{"formula": "ordered CdIn₁.₂Al₀.₈S₄(121) surface", "sg": "I4̄", "xc": "r2SCAN+rVV10", "remark": "may be polar", "specific surface energy [J/m²]": 0.7}
{"formula": "LiCa₂Cl₅(001) surface", "sg": "P1̄", "xc": "r2SCAN+rVV10", "specific surface energy [J/m²]": 0.1}
{"formula": "GeAs(001) surface", "sg": "C2/c", "xc": "r²SCAN", "specific surface energy [J/m²]": 0.0}
{"formula": "Cr₂GeO₅(101̄) surface", "sg": "C2/c", "xc": "r²SCAN", "specific surface energy [J/m²]": 1.4}